Calculated properties

Compound; Space group; Case; Functional; Remark; Result
bare Ag(111) substrate; -; ordered monolayer of the thiol C11H24OS (R-SH → RS* + ½ H2, R = 11-hydroxyundecyl), 4.63 molecules per square nanometre, with 1 in the computational cell; rev-vdW-DF2; without the metal adatoms that real thiolates bind; "N_gauche in the tails 0 per cell; number of adsorbate–surface bonds averaged over the molecules 2 per molecule; mean bonding distance between sulfur in the molecule and silver in the surface 2.53 Å"
bixbyite In2O3; Ia-3; Zn on In's site next to Zn on In's site, charge -1, spin 1/2, on the In site with 6 O at a mean 2.18 Å and the In site with 6 O at a mean 2.19 Å, about C1 symmetry, nucleus: In with 6 O at 2.14 to 2.25 Å, 2.25 Å from the atom with the most spin; HSE06; "this charge is never the stable one; the isotropic part lacks core polarization"; "smallest-magnitude principal value of the ¹¹⁵In hyperfine tensor -182 MHz; intermediate-magnitude principal value of the ¹¹⁵In hyperfine tensor -185 MHz; ¹¹⁵In hyperfine A-tensor eigenvalue with the largest absolute value -195 MHz"
α-quartz SiO2(0001) slab with 9.7 F nm⁻² on the surface; -; etch step (*O)2SiF2 + Cl(g) → (*O)SiClF2 + *O• (Cl• breaking the Si-O back bond, from the Si side), 1.44 nm² supercell; HSE06-D3(BJ)//r²SCAN+rVV10; "this method missed its lab check on barriers; semilocal DFT tends to lower or remove radicals' barriers; without the halogen atom's spin-orbit coupling"; transition state energy with respect to the separated reactants 1.49 eV
bare W(110) substrate; -; ordered monolayer of the sulfonic acid C18H38O3S (R-SO3H → RSO3* + ½ H2, R = octadecyl), 3.54 molecules per square nanometre, with 1 in the computational cell; rev-vdW-DF2; "this kind of calculation missed its lab check; such changes were mostly too negative"; work function change upon coating -3.09 eV
vapor-phase SiCl2 insertion into a bond of SiH(CH3)3 producing CH3SiH(CH3)SiCl2CH3; -; -; PW6B95-D3(BJ)//ωB97X-D3(BJ); the same calculation in ωB97M-V missed its lab check on activation energies; enthalpy of activation at 298 K (singlet pathway, from separated reactants) 91.1 kJ mol⁻¹
(110) facet of NiF2; -; reaction Ni* + F* + HNMe2(g) → Ni(NMe2)* + HF(g) at a top Ni atom (originally bonded to 5 F), 1.20 nm² supercell; ωB97M-V//r²SCAN+rVV10; not checked against measurements; ligand uptake energy (negative = exothermic) 1.39 eV
F/AlN(0001) at θ = 0.75 F per surface Al; -; "surface F atom (bonded to Al; 0.1 Å below the adsorbate-free surface's top heavy atom; F-Al 1.68 Å) beside intact adsorbed SiH4, coverage 1.00 × 10¹⁴ cm⁻²"; r²SCAN on r²SCAN+rVV10 geometries; "the slab has an unscreened polarization field; a bond of the surface opens"; "initial-state Bader charge of F (no core hole) -0.86 e; Q_Bader of F (final state, incl. core-hole charge) -0.02 e"
substitutional Ta (on Si) at the (131) twin interface in Strukturbericht C54 TiSi2; -; solute coverage 1.37 nm⁻², axes a < b < c; r²SCAN + Landauer transport; "this method missed its lab check on pure metals' clean boundaries; may not be converged"; "segregation-induced change in GB specific resistance -0.030 fΩ m²; resistance–area product (RA) 1.91 fΩ m²; mean electron reflection probability 54.4 %; Landauer conductance per unit area 0.2843 ×10¹⁵ S/m²"
α-In2Se3-structured GaInSe2Te monolayer ordered Se-Ga-Te-In-Se from its bottom face; -; relaxed starting from the polar arrangement, bottom metal 4-fold, top metal 6-fold coordinated; r²SCAN+rVV10; "not checked against measurements; rough, as the gap is nearly or fully closed; another form is lower than the polar one"; "vertical distance between the topmost and bottommost atoms 6.82 Å; vertical position of the middle anion relative to the mean of the two metal heights (positive up) 0.309 Å; out-of-plane polarization P_2D (positive upward) -9.74 pC/m; change in electrostatic potential from the vacuum below to the vacuum above -1.100 V"
gas-phase ligand exchange Ir(EtCp)(CO)2 + AlH3 → IrH(CO)2 + AlH2(EtCp); -; -; PW6B95-D3(BJ) on a saddle from the learned potential OrbMol-v2; "not checked against measurements; DFT didn't confirm this saddle"; zero-point-exclusive TS energy relative to the reactants at infinite separation (S = 0 path, elementary step 2 of 2) -57.0 kJ mol⁻¹
4H-SiC; -; B_C–Al_Si complex, 4H polytype, charge +1, spin 1/2, on the hexagonal site of Si and the quasi-cubic site of C, about Cs symmetry, nucleus: C with 3 Si at 1.86 to 1.89 Å and 1 Al at 1.93 Å, 3.38 Å from the atom with the most spin, mean of 2 alike; HSE06; "this charge is never the stable one; probably depends on the cell's size"; "carbon-13 contact hyperfine coupling 2.38 MHz; anisotropic ¹³C HFC A_aniso (A∥ = A_iso + 2A_aniso) 3.35 MHz; net spin within the atom's Voronoi cell 0.030 electrons; N_s↑ − N_s↓ in the atom's PAW sphere 0.001 electrons; site-projected net spin of p character (PAW sphere) 0.018 electrons"
elementary step HfI4(ads) + SiH3(ads) → HfI3(ads) + SiH3I(ads) on Si-terminated HfSi(210) (b < c < a axis setting); -; -; harmonic transition-state theory on RPBE//rev-vdW-DF2; -; "200 °C forward rate constant per site at unit coverages, log10(k/s⁻¹) 5.0; 300 °C forward rate constant per site at unit coverages, log10(k/s⁻¹) 6.3; 400 °C forward rate constant per site at unit coverages, log10(k/s⁻¹) 7.2; log10 of the backward rate constant in site⁻¹ s⁻¹ at 300 °C and unit coverages 7.2"
non-crystalline In-Ga oxide of metal composition In:Ga = 1:1; -; "O atom (neighbours Ga at 1.90 Å (which has 4 O), Ga at 1.94 Å (4 O), Ga at 2.03 Å (6 O), In at 2.38 Å (6 O); 3.9 Å from the defect) at an O vacancy (charge +2; the missing O was bonded to 3 Ga; nearest metals Ga at 2.2 Å, Ga at 2.2 Å, Ga at 2.8 Å, Ga at 2.9 Å and Ga at 3.5 Å)"; r²SCAN with half a core hole; "such values missed their lab check; a learned potential made the glass"; "O K-edge XANES onset shift (same atom, with defect minus without) 0.38 eV; change in oxygen K-edge X-ray absorption centroid energy from that of the same atom without the defect -0.19 eV"
ZrHfO4; Pc; v_O–W_Hf complex, polar orthorhombic phase, Hf and Zr in alternate (001) planes, charge 0, spin 1, on the O site with 2 Hf and 2 Zr at a mean 2.19 Å, about C1 symmetry, nucleus: Zr with 6 O at 2.04 to 2.36 Å, 3.3 Å from the atom with the most spin; HSE06; "hardly checked against measurements for such a metal; the isotropic part lacks core polarization"; ⁹¹Zr anisotropic hyperfine coupling constant b (A∥ = a + 2b) 0.88 MHz
cubic Cu; Fm-3m; adsorbed P* on the (100) facet, unreconstructed vicinal (9 -1 1) surface, steps along [011], terrace width 11.4 Å, one P per 7.6 Å of step length, P at a step site, bound to 2 step-edge and 2 terrace Cu atoms; PBEsol; not checked against measurements; E − E(most stable terrace site) 0.01 eV
rutile (TiO2); -; Au_Ti, net magnetization 0 μB (q = +1), 1 μB (q = 0); HSE06; "one charge is never the lowest (negative U); depends on the cell's size; a lower state was found"; "ΔQ (+1/0) 1.95 amu^½ Å; maximum atomic displacement between charge states +1 and 0 0.15 Å"